First-principles data

Compound	Case	Method	Remark	Log10 of the uptake rate on Cu(111) over that on AlN (150 °C)	Log10 of the uptake rate on Cu(111) over that on AlN (250 °C)
bare Cu(111) compared with AlN(0001) terminated on its top Al atoms by NH2 (three sites in four) and NH3 (one site in four)	initial uptake of HfCl4 after the inhibitor acetic acid (100 Pa; a full layer wherever it stays), precursor supplied at 10 Pa	transition-state theory on rev-vdW-DF2//r²SCAN+rVV10 (no better than guessing on published processes)	this method missed its lab check on sticking probabilities; first steps on ideal surfaces, not a film's selectivity; this approach missed its lab check on selectivity; uptake on Cu(111) is rough	0.6	0.4